Simulation summary

We ran harmonic transition-state theory on RPBE//rev-vdW-DF2 on the surface step RhF6* + B* → RhF5* + BF* on an Rh(111) slab carrying 23.8 preadsorbed B atoms per nm² (supercell area of 1.01 nm²) (remark: the surface itself rearranges; the layer rearranges into a lower form than its reference; an adsorbed state may be short-lived; the layer has a lower arrangement that the search missed; the barrier may be too high, as the path starts above the reactants' lowest state; only an estimate, as no saddle converged; may be too fast, as any rise to the separated fragments isn't counted; further bonds break past the saddle) and found that its log10 of the forward rate constant in s⁻¹ at 200 °C, per site at unit coverages is -8.9, its log10 of the forward rate constant in s⁻¹ at 300 °C, per site at unit coverages is -5.0 and its log10 of the forward rate constant in s⁻¹ at 400 °C, per site at unit coverages is -2.3.
We ran harmonic transition-state theory on optB88-vdW//rev-vdW-DF2 on the reaction Mo((CH3)3CN)2(N(CH3)2)2* → Mo((CH3)3CN)2(CH3NCH2)(N(CH3)2)* + H* on Si-terminated tetragonal MoSi2(112) precovered with 3.6 I per nm² (supercell area of 1.65 nm²) (remark: the same calculation in rev-vdW-DF2 missed its lab check on clean surfaces' barriers; may be too fast, as any rise to the separated fragments isn't counted) and found that its decadic logarithm of the forward rate coefficient in s⁻¹ at 200 °C is -3.5, its decadic logarithm of the forward rate coefficient in s⁻¹ at 300 °C is -0.6 and its decadic logarithm of the forward rate coefficient in s⁻¹ at 400 °C is 1.5.
When the reaction Ir(C2H4)2(acac)* → Ir(C2H4)(acac)* + C2H4* on Ir(111) precovered with 5.0 C2H5 per nm² (1.61 nm² cell, acac: acetylacetonate) is calculated with harmonic transition-state theory on rev-vdW-DF2 (remark: this method missed its lab check on clean surfaces' barriers; DFT didn't follow the whole path; may be too fast, as any rise to the separated fragments isn't counted), the decadic logarithm of the forward rate coefficient in s⁻¹ at 200 °C is -6.5, the decadic logarithm of the forward rate coefficient in s⁻¹ at 300 °C is -3.0 and the decadic logarithm of the forward rate coefficient in s⁻¹ at 400 °C is -0.4.
We ran harmonic transition-state theory on RPBE//rev-vdW-DF2 on the reaction Ru(Me-amd)2(CO)2* → Ru(Me-amd)2(CO)* + CO* on Ru(0001) precovered with 5.7 CO per nm² (1.59 nm² cell, Me-amd: N,N'-dimethylacetamidinate) (remark: may be too fast, as any rise to the separated fragments isn't counted; the reactant is unbound in this method, so this means little) and found that its decadic logarithm of the forward rate coefficient in s⁻¹ at 200 °C is 9.8, its decadic logarithm of the forward rate coefficient in s⁻¹ at 300 °C is 10.5 and its decadic logarithm of the forward rate coefficient in s⁻¹ at 400 °C is 11.0.
When the reaction Hf(NH2)CpCl3* → HfCp(NH)Cl3* + H* on Hf/N-terminated HfN(100) is calculated with harmonic transition-state theory on optB88-vdW//rev-vdW-DF2 (remark: the same calculation in rev-vdW-DF2 missed its lab check on barriers), the decadic logarithm of the forward rate coefficient in s⁻¹ at 200 °C is 2.4, the decadic logarithm of the forward rate coefficient in s⁻¹ at 300 °C is 4.1, the decadic logarithm of the forward rate coefficient in s⁻¹ at 400 °C is 5.4 and the log₁₀(k_−1/s⁻¹), reverse step, per site with θ = 1 for each reacting adsorbate, T = 300 °C is -4.5.
We ran harmonic transition-state theory on optB88-vdW//rev-vdW-DF2 on the reaction RhCl3* → RhCl2* + Cl* on Si-terminated MnP-type RhSi(011) (axes b < a < c) precovered with 7.6 CH3 per nm² (supercell area of 1.58 nm²) (remark: the same calculation in rev-vdW-DF2 missed its lab check on clean surfaces' barriers; the layer rearranges into a higher form than its reference, and a lower one may exist; the search may have missed a lower arrangement of the layer; may be too fast, as any rise to the separated fragments isn't counted) and found that its decadic logarithm of the forward rate coefficient in s⁻¹ at 200 °C is 9.9, its decadic logarithm of the forward rate coefficient in s⁻¹ at 300 °C is 10.4, its decadic logarithm of the forward rate coefficient in s⁻¹ at 400 °C is 10.7 and its log10 of the unblocked reaction probability per gas-surface encounter at 300 °C (no blocking by the layer) is 0.0.
When the surface step H2O* + Br* → HBr* + OH* on an Mo(321) slab carrying 6.3 preadsorbed Br atoms per nm² (supercell area of 1.11 nm²) is calculated with harmonic transition-state theory on r2SCAN+rVV10//rev-vdW-DF2 (remark: the same calculation in rev-vdW-DF2 missed its lab check on clean surfaces' barriers; the saddle has no imaginary mode on a rigid slab; the saddle is mainly another motion than the bond's breaking), the log10 of the forward rate constant in s⁻¹ at 200 °C, per site at unit coverages is 3.6, the log10 of the forward rate constant in s⁻¹ at 300 °C, per site at unit coverages is 5.1, the log10 of the forward rate constant in s⁻¹ at 400 °C, per site at unit coverages is 6.2 and the log₁₀(k_−1/s⁻¹), reverse step, per site with θ = 1 for each reacting adsorbate, T = 300 °C is 9.5.
When CCH2NH2* dissociation to CCHNH2* + H* on the CoSi2(110) surface exposing both Co and Si is calculated with harmonic transition-state theory on rev-vdW-DF2 (remark: this method missed its lab check on barriers), the decadic logarithm of the forward rate coefficient in s⁻¹ at 200 °C is 5.1, the decadic logarithm of the forward rate coefficient in s⁻¹ at 300 °C is 6.6, the decadic logarithm of the forward rate coefficient in s⁻¹ at 400 °C is 7.7 and the log₁₀(k_−1/s⁻¹), reverse step, per site with θ = 1 for each reacting adsorbate, T = 300 °C is 5.9.
When the dissociation of RuCl2(CO)3* into RuCl2(CO)2* and CO* on the Al-terminated RuAl(100) slab precovered by C2H5 at 3.7 per nm² (supercell area of 1.07 nm²) is calculated with harmonic transition-state theory on rev-vdW-DF2 (remark: this method missed its lab check on clean surfaces' barriers; the layer rearranges into a higher form than its reference, and a lower one may exist; may be too fast, as any rise to the separated fragments isn't counted), the decadic logarithm of the forward rate coefficient in s⁻¹ at 200 °C is 2.7, the decadic logarithm of the forward rate coefficient in s⁻¹ at 300 °C is 4.2 and the decadic logarithm of the forward rate coefficient in s⁻¹ at 400 °C is 5.3.
We ran harmonic transition-state theory on r2SCAN+rVV10//rev-vdW-DF2 on the reaction Al(C2H5)(hfac)* → Al(C2H5)* + hfac* on Al/Cu-terminated θ-CuAl2(101) (hfac: hexafluoroacetylacetonate) (remark: the same calculation in rev-vdW-DF2 missed its lab check on barriers; the surface itself rearranges) and found that its decadic logarithm of the forward rate coefficient in s⁻¹ at 200 °C is -1.0, its decadic logarithm of the forward rate coefficient in s⁻¹ at 300 °C is 1.5, its decadic logarithm of the forward rate coefficient in s⁻¹ at 400 °C is 3.3 and its log₁₀(k_−1/s⁻¹), reverse step, per site with θ = 1 for each reacting adsorbate, T = 300 °C is 8.2.
When the surface step CH3N(C)CH2C(CH3)O* + O* → CH3N(C)CH2C(CH2)O* + OH* on the (111) face of nickel is calculated with harmonic transition-state theory on optB88-vdW//rev-vdW-DF2 (remark: the same calculation in rev-vdW-DF2 missed its lab check on barriers; the barrier may be too low, as DFT didn't follow the whole path), the log10 of the forward rate constant in s⁻¹ at 200 °C, per site at unit coverages is 7.2, the log10 of the forward rate constant in s⁻¹ at 300 °C, per site at unit coverages is 8.3, the log10 of the forward rate constant in s⁻¹ at 400 °C, per site at unit coverages is 9.0 and the log₁₀(k_−1/s⁻¹), reverse step, per site with θ = 1 for each reacting adsorbate, T = 300 °C is 7.0.
We ran harmonic transition-state theory on rev-vdW-DF2 on the loss of one F atom from adsorbed AlF2 to the Pt(111) surface, leaving AlF* and F* (remark: this method missed its lab check on barriers) and found that its decadic logarithm of the forward rate coefficient in s⁻¹ at 200 °C is -4.9, its decadic logarithm of the forward rate coefficient in s⁻¹ at 300 °C is -1.9, its decadic logarithm of the forward rate coefficient in s⁻¹ at 400 °C is 0.2 and its log₁₀(k_−1/s⁻¹), reverse step, per site with θ = 1 for each reacting adsorbate, T = 300 °C is 10.9.
When the reaction Ni(CH3N(CH3)CH2C(CH3)O)* → Ni* + CH3N(CH3)CH2C(CH3)O* on Al-terminated NiAl(100) is calculated with harmonic transition-state theory on RPBE//rev-vdW-DF2 (remark: an earlier saddle may be higher), the decadic logarithm of the forward rate coefficient in s⁻¹ at 200 °C is 5.6, the decadic logarithm of the forward rate coefficient in s⁻¹ at 300 °C is 6.7, the decadic logarithm of the forward rate coefficient in s⁻¹ at 400 °C is 7.5 and the log₁₀(k_−1/s⁻¹), reverse step, per site with θ = 1 for each reacting adsorbate, T = 300 °C is 4.4.
When the reaction Ti(N(CH3)2)2Cl2* → Ti(CH3NCH2)(N(CH3)2)Cl2* + H* on Si-terminated C54-TiSi2(111) precovered with 13.9 H per nm² (supercell area of 1.36 nm²) is calculated with harmonic transition-state theory on rev-vdW-DF2 (remark: this method missed its lab check on clean surfaces' barriers; the surface itself rearranges; may include a further rebuilding of the surface; may be too fast, as any rise to the separated fragments isn't counted), the decadic logarithm of the forward rate coefficient in s⁻¹ at 200 °C is -1.1, the decadic logarithm of the forward rate coefficient in s⁻¹ at 300 °C is 1.3, the decadic logarithm of the forward rate coefficient in s⁻¹ at 400 °C is 3.0 and the log10 of the unblocked reaction probability per gas-surface encounter at 300 °C (no blocking by the layer) is -11.3.